{"formula": "HfMo3Se2Te6", "sg": "P3m1", "xc": "M06-SX", "density of states within about 0.4 eV of the Fermi energy [states/eV per atom]": 0.116}
{"formula": "In2Au2Al3Sb7", "sg": "R3m", "case": "same cell size and shape as In2Ga2Al3Sb7", "xc": "r2SCAN", "density of states within about 0.4 eV of the Fermi energy [states/eV per atom]": 0.275}
{"formula": "Nb5Ir7", "sg": "Pmm2", "case": "uniaxial strain ∥ [010]: -2.4%", "xc": "r2SCAN", "density of states within about 0.4 eV of the Fermi energy [states/eV per atom]": 0.772, "E(ε) − E(0) [meV per atom]": 10.63, "stress along the uniaxial loading direction (positive for tension) [GPa]": -9.363}
{"formula": "Ba3HfZr2P6", "sg": "C2/m", "xc": "r²SCAN+SOC", "density of states within about 0.4 eV of the Fermi energy [states/eV per atom]": 0.158}
{"formula": "In2Se", "sg": "Pnnm", "case": "under 8 GPa", "xc": "HSE06", "density of states within about 0.4 eV of the Fermi energy [states/eV per atom]": 0.228}
{"formula": "D024 TiPt3", "sg": "P63/mmc", "case": "+2.25% shear strain between [0001] and [11-20]", "xc": "optPBE-vdW", "density of states within about 0.4 eV of the Fermi energy [states/eV per atom]": 0.604}
{"formula": "Mg8Pt4Pd2ZnCu", "sg": "P2/m", "xc": "HSE06", "density of states within about 0.4 eV of the Fermi energy [states/eV per atom]": 0.299}
{"formula": "Ba3CaSn2O9", "sg": "P-3m1", "case": "-3% biaxial strain parallel to (10-10)", "xc": "vdW-DF2", "density of states within about 0.4 eV of the Fermi energy [states/eV per atom]": 0.876, "E(ε) − E(0) [meV per atom]": 16.60, "mean biaxial stress (tension positive) [GPa]": -5.370}
{"formula": "URh2Sn2", "sg": "I4/mmm", "xc": "PBEsol", "remark": "not the ground state", "density of states within about 0.4 eV of the Fermi energy [states/eV per atom]": 1.780, "maximum local spin moment [μ_B]": 2.425}
{"formula": "Ca4ZnCu5Sn2", "sg": "Amm2", "xc": "MS-PBEl", "density of states within about 0.4 eV of the Fermi energy [states/eV per atom]": 0.423}
{"formula": "Sn2BiAsSe5", "sg": "Cmc21", "xc": "PBEsol", "density of states within about 0.4 eV of the Fermi energy [states/eV per atom]": 0.202}
{"formula": "FeIr3", "sg": "Pm-3m", "case": "uniaxial strain ∥ [001]: -0.8%", "xc": "BEEF-vdW", "density of states within about 0.4 eV of the Fermi energy [states/eV per atom]": 1.111, "maximum local spin moment [μ_B]": 2.699, "E(ε) − E(0) [meV per atom]": 0.905, "stress along the uniaxial loading direction (positive for tension) [GPa]": -2.484}
{"formula": "SnHg2Zn3Te6", "sg": "C2", "xc": "LDA", "density of states within about 0.4 eV of the Fermi energy [states/eV per atom]": 0.335}
{"formula": "CuAuLi8", "sg": "I41/a", "case": "-0.5% biaxial strain in the (001) plane", "xc": "optPBE-vdW", "density of states within about 0.4 eV of the Fermi energy [states/eV per atom]": 0.371}
{"formula": "Nb2Ir3Ru3", "sg": "P-3m1", "xc": "LDA", "density of states within about 0.4 eV of the Fermi energy [states/eV per atom]": 0.951}
{"formula": "CrMnSb2O8", "sg": "Cmmm", "case": "[010]–[100] shear strain: +0.75%", "xc": "optPBE-vdW", "density of states within about 0.4 eV of the Fermi energy [states/eV per atom]": 0.192, "spin polarisation in the vicinity of the Fermi level [%]": 55.71, "maximum local spin moment [μ_B]": 3.510}
{"formula": "CoAg6Al", "sg": "P4/mmm", "case": "+2.25% biaxial strain parallel to (001)", "xc": "LDA (VWN)", "density of states within about 0.4 eV of the Fermi energy [states/eV per atom]": 0.644, "maximum local spin moment [μ_B]": 1.602}
{"formula": "Cu5Co7", "sg": "P3m1", "xc": "optB86b-vdW", "density of states within about 0.4 eV of the Fermi energy [states/eV per atom]": 0.886, "spin polarisation in the vicinity of the Fermi level [%]": -53.32, "maximum local spin moment [μ_B]": 1.591}
{"formula": "CuClI", "sg": "P1", "case": "P1 site ordering, fraction of unlike pairs = 62%", "xc": "r2SCAN", "density of states within about 0.4 eV of the Fermi energy [states/eV per atom]": 0.542}
{"formula": "Hf4Pd2AgAu5", "sg": "I4mm", "case": "I4mm site ordering, fraction of unlike pairs = 40%", "xc": "MGGAC", "density of states within about 0.4 eV of the Fermi energy [states/eV per atom]": 0.336}
{"formula": "ordered Hf0.5Zr0.5NbGa", "sg": "P4/mmm", "xc": "rMS-RPBEl", "density of states within about 0.4 eV of the Fermi energy [states/eV per atom]": 0.758}
{"formula": "ZrNb2AlC2", "sg": "P63/mmc", "xc": "SOGGA", "density of states within about 0.4 eV of the Fermi energy [states/eV per atom]": 0.295}
{"formula": "C3H6N10Te3", "sg": "P1", "case": "under 2 GPa", "xc": "v2-sregTM", "density of states within about 0.4 eV of the Fermi energy [states/eV per atom]": 0.136}
{"formula": "TiAu4", "sg": "Pnma", "case": "-0.75% biaxial strain parallel to (001)", "xc": "HSE06", "density of states within about 0.4 eV of the Fermi energy [states/eV per atom]": 0.310, "E(ε) − E(0) [meV per atom]": 1.570, "mean biaxial stress (tension positive) [GPa]": -1.998}
{"formula": "Ta4HfSSe9", "sg": "R3m", "xc": "N12", "density of states within about 0.4 eV of the Fermi energy [states/eV per atom]": 0.588}
{"formula": "Zr27O49", "sg": "P3m1", "case": "-0.8% biaxial strain parallel to (11-20)", "xc": "PBEsol", "remark": "doubtful: this method may have relaxed the cell to another structure than the given one", "density of states within about 0.4 eV of the Fermi energy [states/eV per atom]": 0.166}
{"formula": "YRh4Si6", "sg": "I-42m", "xc": "r2SCAN", "density of states within about 0.4 eV of the Fermi energy [states/eV per atom]": 0.287}
{"formula": "MgLu2B6", "sg": "P6/mmm", "case": "P6/mmm order with 33% unlike pairs", "xc": "r2SCAN", "density of states within about 0.4 eV of the Fermi energy [states/eV per atom]": 0.192, "energy difference ΔE with respect to the P6/mmm arrangement having 67% dissimilar-atom pairs [meV per atom]": 7.764}
{"formula": "beta-BiFeO3", "sg": "Pnma", "case": "under 4 GPa", "xc": "PBEsol", "remark": "not the ground state", "density of states within about 0.4 eV of the Fermi energy [states/eV per atom]": 0.645, "spin polarisation in the vicinity of the Fermi level [%]": -58.85, "maximum local spin moment [μ_B]": 2.580, "expt.": "BiFeO3 (R3c) at ambient pressure: ordered moment = 3.8 μB (for Fe, approximate)"}
{"formula": "V4Pd4AgAu3", "sg": "C2", "case": "+1% biaxial strain parallel to (001)", "xc": "PBEsol", "remark": "doubtful", "density of states within about 0.4 eV of the Fermi energy [states/eV per atom]": 0.813, "maximum local spin moment [μ_B]": 0.923, "E(ε) − E(0) [meV per atom]": 2.064, "mean biaxial stress (tension positive) [GPa]": 2.295}
{"formula": "Ni8CuRhAl10", "sg": "I4/mmm", "case": "+4.5% biaxial strain in the (001) plane, other dimensions held", "xc": "BEEF-vdW", "density of states within about 0.4 eV of the Fermi energy [states/eV per atom]": 0.452}
{"formula": "ordered Ta0.5Nb0.5Au3Zn2", "sg": "P4/mmm", "case": "under 5 GPa", "xc": "r2SCAN", "density of states within about 0.4 eV of the Fermi energy [states/eV per atom]": 0.380}